InGaZnO$_{4}$ quenched into the amorphous state at 270 K ps⁻¹, O atom (bonded to 1 Ga and 3 Zn; to 1 Ga and 2 Zn without the defect; 3.05 Å from the defect) at interstitial H (charge +1; as a hydroxyl; nearest metals Zn at 2.3 Å, Zn at 2.4 Å, Ga at 2.5 Å, Ga at 2.8 Å and In at 3.2 Å); LAK on r²SCAN geometries (remark: such values missed their lab check; a learned potential made the glass); ¹⁷O quadrupolar coupling constant C_Q -3.04 MHz
amorphous indium gallium zinc oxide with an atomic ratio of In:Ga:Zn = 1:2:1, O atom (bonded to 3 In and 1 Ga; to 2 In and 1 Ga without the defect; 2.58 Å from the defect) at interstitial H (charge -1; as H on metal; nearest metals In at 1.8 Å, In at 2.6 Å, In at 3.2 Å, In at 3.4 Å and Ga at 3.4 Å); r2SCAN (remark: such values missed their lab check; a learned potential made the glass; usually not the lowest form at this charge); ¹⁷O quadrupolar coupling constant C_Q 2.73 MHz; EFG asymmetry parameter η 0.63
amorphous indium gallium zinc oxide with an atomic ratio of In:Ga:Zn = 1:3:2, O atom (bonded to 2 Ga and 1 Zn at 1.87 to 2.01 Å), melt-quench model no. 2, without defects; LAK on r²SCAN geometries (remark: such values missed their lab check; a learned potential made the glass); ¹⁷O quadrupolar coupling constant C_Q 5.36 MHz